First-principles data

Task: estimate the r²SCAN result for the 18 Zn atoms in amorphous In-Ga-Zn oxide (In:Ga:Zn = 1:2:1) (defect-free, quenched sample 7) (remark: such values missed their lab check; a learned potential made the glass).
Answer: average absolute nuclear quadrupole coupling constant C_Q of ⁶⁷Zn across all sites 21.7 MHz and ⁶⁷Zn QCC C_Q (mean magnitude over the 15 atoms with oxygen coordination number 4) 21.7 MHz

Task: estimate the r2SCAN+rVV10 result for near-interfacial V_O in an amorphous La₂O₃/SiO₂ bilayer, both layers amorphous (1.2 Å into the amorphous SiO2 from interface 1, total charge 0, reaction: Si-Si + H2O → Si-OH + H-Si) (remark: one path at one site in one model; a route with other bond changes is lower; the reactants have a lower arrangement; not checked against measurements).
Answer: forward energy barrier 1.64 eV

Q: What does rev-vdW-DF2 give for Ti₁ on bare anatase TiO₂(101) (remark: the same calculation in r2SCAN+rVV10 missed its lab check on metal adatoms; the adatom is metastable, as it's lower once it enters or rearranges the surface)?
A: The adatom adsorption energy, E_ads = E(slab+atom) − E(slab) − E(atom) is -5.876 eV.

Task: estimate the collision theory for hard spheres 5 Å across result for the gas-phase ligand exchange RuHCl3 + AlH3 → RuH2Cl2 + AlH2Cl (remark: not checked against measurements; no saddle was found, and the real rate may be far lower; needs a change of spin, so may be far slower; the pair may be trapped as a complex).
Answer: upper bound on log10(k_∞/cm³ molecule⁻¹ s⁻¹) on the singlet surface at 100 °C -9.4, upper bound on log10(k_∞/cm³ molecule⁻¹ s⁻¹) on the singlet surface at 200 °C -9.3, upper bound on log10(k_∞/cm³ molecule⁻¹ s⁻¹) on the singlet surface at 300 °C -9.3 and upper bound on log10(k_∞/cm³ molecule⁻¹ s⁻¹) on the singlet surface at 400 °C -9.2

Task: estimate the HSE06 on r2SCAN geometries result for a Zn atom (bonded to 4 O; 3.60 Å from the defect) at interstitial H (charge -1; as H on metal; nearest metals Zn at 1.6 Å, Zn at 1.9 Å, Zn at 2.7 Å, Ga at 2.9 Å and Zn at 3.3 Å) in amorphous In-Ga-Zn oxide (In:Ga:Zn = 1:3:6) (remark: such values missed their lab check; a learned potential made the glass; usually not the lowest form at this charge; includes a lasting rearrangement of the glass).
Answer: ⁶⁷Zn quadrupole coupling C_Q (eQV_zz/h) 28.0 MHz

Q: What does PBEsol + non-self-consistent spin-orbit coupling on rescaled r2SCAN geometries give for an isolated [0001] wire in vacuum, 0.44 nm in diameter, of Al3 Pd2 (P3̄m1, no. 164) (5 atoms per unit cell, composition Al₃Pd₂, T = 300 K, transport along the wire axis) (remark: not checked against measurements; very sensitive to the Fermi level)?
A: The ballistic conductance G_b is 1.25 G₀, the G_ballistic/A is 0.629 ×10¹⁵ S/m², the ratio of ballistic conductance per cross-sectional area to that of the bulk is 1.40 and the conductivity ratio σ/σ_bulk assuming equal, constant relaxation times is 1.10.

Task: estimate the PBEsol on r2SCAN+rVV10 geometries result for perovskite BaZrO₃ with 1 La and 1 Li both substituting for Ba per 8 formula units (lowest in energy of the configurations tested, no applied stress, space group Pm, referred to pseudocubic axes a ≤ b ≤ c) (remark: not checked against measurements).
Answer: average Born effective charge of La along the a axis 4.27 e, average Born effective charge of La along the b axis 4.23 e, ⟨Z*_cc⟩ of La 3.90 e, average Born effective charge of Zr along the a axis 6.11 e, average Born effective charge of Zr along the b axis 6.05 e and ⟨Z*_cc⟩ of Zr 5.86 e

Q: What does HSE give for cobalt incorporated on the dysprosium sublattice in cubic dysprosium oxide (Wyckoff 8a site with 6 O neighbours, mean distance 2.28 Å, chemical potentials set to the elemental phases) (remark: a hybrid suits this metal reservoir poorly; the guest's 4f shell is frozen; not checked against measurements)?
A: The formation energy (charge -2, Fermi level at VBM) is 14.34 eV.

Q: What does GGA-PBEsol give for Ga-substituted polar orthorhombic Hf₀.₅Zr₀.₅O₂ with Ga on 12.5% of cation sites and 3.12% of the O sites vacant to compensate it (lattice-matched to the polar phase's (111) plane under +2% biaxial strain, own minimum-energy orientation, cation disorder from a single Hf₁₄Zr₁₄Ga₄O₆₂ SQS) (remark: not checked against measurements; the polar phase is strongly distorted; the best-oriented polar phase is strongly distorted)?
A: The ΔE vs. polar Pca21 film is -1.6 meV per formula unit.

Task: estimate the PBE0-D3(BJ)//ωB97X-D3(BJ) result for the reactant complex of the gas-phase oxidative addition Cu(hfac) + HCl → CuH(hfac)Cl (singlet; hfac: hexafluoroacetylacetonate) (remark: not checked against measurements).
Answer: relative enthalpy ΔH at 298 K (isolated reactants taken as zero) -62.4 kJ/mol

Q: What does r²SCAN give for a Ga dangling bond (backed by two As and one O) with added Cl near the interface of Al2O3 on Ga-terminated GaAs(001) (0.7 Å into GaAs from interface 1 (cation-terminated top (001) face of GaAs, in contact with Al₂O₃)) (remark: one site in one model; the site was built around H, so may be tight; a lower structure may be missing; the passivant also bonds to other atoms; not checked against measurements)?
A: The E_b(Cl) at constant q = 0 (vs. free Cl atom, E_b > 0 means bound) is 3.64 eV, the E_bind(Cl) (relative to the isolated atom, ε_F at the VBM of GaAs, positive if exothermic) is 2.87 eV, the binding energy relative to an isolated Cl atom with the Fermi level at midgap of GaAs (positive = bound) is 3.29 eV and the binding energy with respect to free atomic chlorine for a Fermi level at the GaAs conduction-band edge (positive means favourable) is 3.64 eV.

Q: What does r²SCAN give for Bi at an W site in a-W₅₀Si₂₀N₃₀ (averaged over sites) (remark: not checked against measurements; a learned potential made the glass; some hops differ from the host atom's; only 1 site gave a value; sites were chosen for an easy hop of the host's atom)?
A: The vacancy binding energy, E_b, with a neighbouring W vacancy (positive if attractive) is 2.08 eV.

Q: What does RPBE on rescaled r2SCAN geometries give for a free-standing 0.48 nm thick (110) film of ScAl (Pm-3m) (2 atomic layers, 300 K, current along [1-10]) (remark: not checked against measurements)?
A: The ballistic conductance normalised to width is 4.66 G₀/nm, the G_ballistic/A is 0.749 ×10¹⁵ S/m², the ratio of ballistic conductance per cross-sectional area to that of the bulk is 1.93 and the conductivity ratio σ/σ_bulk assuming equal, constant relaxation times is 1.68.

Task: estimate the HSE result for interstitial H (charge 0; as H on metal; nearest metals Zn at 1.7 Å, In at 2.0 Å, Zn at 2.8 Å, Zn at 2.9 Å and Zn at 3.0 Å) in amorphous In-Ga-Zn oxide (In:Ga:Zn = 2:1:3) (remark: not checked against measurements; a learned potential made the glass; the structure isn't a minimum in HSE06).
Answer: energy gained per defect on disproportionation into the two neighbouring charge states, positive if this form is never stable, hydride only at -1 2.05 eV

Task: estimate the LAK on r2SCAN geometries result for an O atom (bonded to 2 In and 1 Zn; to 2 In and 2 Zn without the defect; 2.79 Å from the defect) at an O vacancy with one H 4.0 Å away (charge -1; as H on metal; the missing O was bonded to 2 In and 2 Zn; the metals nearest to the vacant site are In at 1.3 Å, In at 1.7 Å, In at 2.8 Å, Zn at 3.8 Å and Ga at 3.8 Å) in In-Ga-Zn oxide (amorphous, 3:1:2 metal atomic ratio) (remark: such values missed their lab check; a learned potential made the glass; metals trap two of the electrons, and in HSE06 such forms are almost never as stable as charge +1).
Answer: electric quadrupole coupling constant C_Q of the O-17 nucleus 4.78 MHz

Q: What does r2SCAN+rVV10 give for the reaction Hf-N + H2 → Hf-H + H-N of one molecule with one Hf-N bond in non-crystalline Hf₂Si₂O₅N₂ (one representative site: d(Hf–N) = 2.22 Å, attacked Hf neighbors 3 O + 4 N, leaving N neighbors 4 Hf, ∠Hf–N–Hf = 94°, 112°, 113° from this bond) (remark: this method missed its lab check on reaction energies; a learned potential made the glass; other bonds change too; the search is unsure in glasses with a metal; the attacked bond doesn't fully break; includes a lasting rearrangement of the glass)?
A: The reaction energy relative to the gas-phase molecule and the pristine glass (negative = exothermic) is 1.49 eV.